Computed values

r2SCAN run on CoMg4 [I4/m], Li-for-Mg substitution, 1 in every 20 substituted finished: unit-cell parameter a = 7.638 Å, unit-cell parameter c = 3.122 Å, mean dopant–neighbour distance over the 2 closest atoms = 2.656 Å, relative variation of the volume per atom = -0.785 %
r2SCAN+D4 run on ZnAg2Ca3 [Cmmm] finished: electronic density of states near the Fermi level (within about 0.4 eV) = 0.676 states/eV per atom
mBEEF run on AlPd6La2, (10-10) slab, ca. 10 Å thick, in the ordered crystal's own setting finished: electronic density of states near the Fermi level (within about 0.2 eV) = 0.418 states/eV per atom
PET-OMat-S (machine-learned potential) run on Al4CuPdSc2 [Amm2], Ti-for-Sc substitution (next to 10 Al and 3 Cu), 1 in every 8 substituted finished: substitutional energy = 0.70 eV
HSE06 run on Pt2SeSO8 [Amm2] finished: ΔH_mix relative to PtSeO4 (Cmcm) and PtSO4 (Cmcm) = 1.718 meV/atom
PBEsol run on Al2In3P2As3 [Imm2], (100) facet, d_slab = 4.1 Å finished: CBM depth below vacuum = 3.73 eV
SevenNet-l3i5 (machine-learned potential) run on ScAu2Zn2Ga [P-3m1], (11-20) surface, 8.9 Å film finished: specific surface energy = 0.70 J/m^2
HSE06 run on PtNi6AgAl8 [Cmmm], neutral Ni vacancy (site 1 of 3), 32-atom cell finished: electronic density of states near the Fermi level (within about 0.4 eV) = 0.281 states/eV per atom
PET-OMat-S (machine-learned potential) run on TiSi2-type Al2Ru, Na-for-Al substitution, 1 in every 32 substituted finished: substitutional energy = 2.91 eV
HSE06 run on Hf2Ir [Fd-3m], Sc substituting for Hf (6-fold site), 1 in 16 finished: electronic density of states near the Fermi level (within about 0.4 eV) = 0.689 states/eV per atom
r2SCAN run on Sn6Cu3Co [P21/c], (001) facet, d_slab = 9.1 Å finished: specific surface energy = 0.79 J/m^2
HSE06 run on Ru2V3 [P4/mmm], (110) facet, d_slab = 4.2 Å finished: electronic density of states near the Fermi level (within about 0.2 eV) = 0.687 states/eV per atom
r2SCAN run on HfScSb [P4/nmm], In-for-Sb substitution, 1 in every 8 substituted finished: unit-cell parameter a = 4.221 Å, unit-cell parameter c = 7.739 Å, mean dopant–neighbour distance over the 9 closest atoms = 3.003 Å, relative variation of the volume per atom = 0.635 %
r2SCAN run on TaV4Pd [Cmmm] finished: V/N = 14.4 Å³/atom
mBEEF run on Al5NbTi2 [I4/mmm], In-for-Al substitution (next to 8 Al and 4 Nb), 1 in every 25 substituted (remark: doubtful: it includes the strain energy of another functional's geometry) finished: substitutional energy = 0.79 eV
r2SCAN run on AlCuTi [Amm2], Ag-for-Cu substitution (site 2 of 3), 1 in every 12 substituted finished: unit-cell parameter a = 8.097 Å, lattice constant b = 5.069 Å, unit-cell parameter c = 8.591 Å, mean dopant–neighbour distance over the 6 closest atoms = 2.570 Å, relative variation of the volume per atom = 1.303 %
HSE06 run on LiAl5O8 [P4332], neutral O interstitial, 56-atom cell finished: computed width of the largest electronic gap close to E_F = 6.836 eV, computed E_gap (HOMO-LUMO) = 6.836 eV
LDA run on ordered Mg0.8Zn0.2Y [P4/mmm] finished: electronic density of states near the Fermi level (within about 0.2 eV) = 1.254 states/eV per atom
EAM (force field) run on Pd2Au2Ag3 [C2/m], (100) surface, 8.8 Å film finished: specific surface energy = 1.43 J/m^2
r2SCAN run on AgNb13Ba2O18 [Fmm2] finished: electronic density of states near the Fermi level (within about 0.4 eV) = 0.291 states/eV per atom
PBEsol run on ordered InP0.75As0.25 [R3m], (11-20) facet, d_slab = 8.4 Å finished: E_vac − E_VBM = 5.16 eV
PET-OMat-S (machine-learned potential) run on WZn2MgN4 [I-42m], (100) facet, d_slab = 4.7 Å finished: specific surface energy = 1.94 J/m^2
PBEsol run on Cu2PdPt, (110) slab, roughly 8 Å in thickness, outermost Cu sites occupied by Ag finished: average nearest-neighbor distance = 2.593 Å, thickness t measured between outermost atomic centres = 7.451 Å, d_NN between a substituted site and the rest of the film = 2.685 Å
LDA run on SnCdCu2Se2Te2 [Fmm2] finished: computed VBM–CBM gap = 0.00 eV